Formula & System & Functional & Remark & Result \\
\hline
bilayer of GaSe-type GaInS2 (S-Ga-In-S from the bottom) on HfSe2 in AbC AbbA stacking & sites labeled bottom to top, uppercase for anions and lowercase for cations, strained to the same lattice parameter & rev-vdW-DF2 & not checked against measurements; sensitive to the choice of valence shells & spacing of the atomic planes bounding the van der Waals gap 3.001 Å \\
bilayer of α-In2Se3-type Ga2Te3 (fourfold side down) in AbBcA CaAbC stacking & bottom-up stacking notation, uppercase anions & r²SCAN+rVV10 & rough, as the gap is nearly or fully closed; a layer's own planes slip at some shifts, so it may keep its form only by symmetry & spacing of the atomic planes bounding the van der Waals gap 3.487 Å; interlayer shear mode (SM) frequency for rigid layers 10.4 cm^-1; ω_LBM (rigid layers) 19.0 cm^-1 \\
two-layer slab of CdI₂-type ZnI₂ stacked parallel as AbC AbC & bottom-up stacking notation, uppercase anions & DFT-LDA & not checked against measurements & spacing of the atomic planes bounding the van der Waals gap 3.372 Å; interlayer shear mode (SM) frequency for rigid layers 13.4 cm^-1; ω_LBM (rigid layers) 25.1 cm^-1 \\
a bilayer of PtSSe (S-Pt-Se from the bottom) on GaS in AbbA BcA stacking & sites lettered from the bottom, anions in capitals, strained to a common lattice & rev-vdW-DF2 & not checked against measurements; sensitive to the choice of valence shells & spacing of the atomic planes bounding the van der Waals gap 2.920 Å \\
antiparallel bilayer of GaSe-type AlS on GaS in AbbA BaaB stacking & sites labeled bottom to top, uppercase for anions and lowercase for cations, strained to the same lattice parameter & DFT-LDA & not checked against measurements & spacing of the atomic planes bounding the van der Waals gap 3.076 Å; electrostatic potential offset between vacuum plateaus (top minus bottom) 22.8 mV; interlayer shear mode (SM) frequency for rigid layers 18.3 cm^-1; ω_LBM (rigid layers) 35.7 cm^-1 \\
an antiparallel bilayer of H-WTe2 on HfS2 in AbC AcA stacking & sites lettered from the bottom, anions in capitals, strained to a common lattice & r²SCAN+rVV10 & not checked against measurements; rough, as the gap is nearly or fully closed & spacing of the atomic planes bounding the van der Waals gap 3.273 Å; electrostatic potential offset between vacuum plateaus (top minus bottom) 271.4 mV; interlayer shear mode (SM) frequency for rigid layers 15.0 cm^-1; ω_LBM (rigid layers) 27.4 cm^-1; net number of electrons transferred per unit area from the lower layer to the upper layer -8.18 ×10¹² cm⁻² \\
HfSSe-on-GaSe bilayer, AbbA BaC stacked, with the HfSSe layer ordered Se-Hf-S upward & sites labeled bottom to top, uppercase for anions and lowercase for cations, strained to the same lattice parameter & r²SCAN+rVV10 & not checked against measurements & spacing of the atomic planes bounding the van der Waals gap 3.297 Å; electrostatic potential offset between vacuum plateaus (top minus bottom) 57.0 mV; interlayer shear mode (SM) frequency for rigid layers 11.4 cm^-1; ω_LBM (rigid layers) 26.1 cm^-1; net number of electrons transferred per unit area from the lower layer to the upper layer 0.38 ×10¹² cm⁻² \\
AbA BcB-stacked Janus bilayer MoSSe (Se-Mo-S/S-Mo-Se) & biaxial strain of -4%, stacking sequence read from the bottom up, capital letters denote anions & r²SCAN+rVV10 & not checked against measurements & spacing of the atomic planes bounding the van der Waals gap 3.128 Å; electrostatic potential offset between vacuum plateaus (top minus bottom) -54.5 mV; interlayer shear mode (SM) frequency for rigid layers 18.2 cm^-1; ω_LBM (rigid layers) 31.6 cm^-1; splitting between the two highest valence bands at K 56 meV; V_top − V_bottom (mean electrostatic potential at each layer's atoms) -52.8 mV \\
parallel-aligned van der Waals bilayer of MoSi₂N₄ with an AbBcBbA bottom layer and a BcCaCcB top layer & compressed along the stacking direction at 2 GPa, stacking written bottom first, anions in caps & DFT-LDA & not checked against measurements & spacing of the atomic planes bounding the van der Waals gap 2.801 Å; electrostatic potential offset between vacuum plateaus (top minus bottom) 213.9 mV; interlayer shear mode (SM) frequency for rigid layers 22.3 cm^-1; ω_LBM (rigid layers) 40.7 cm^-1; V_top − V_bottom (mean electrostatic potential at each layer's atoms) 208.6 mV \\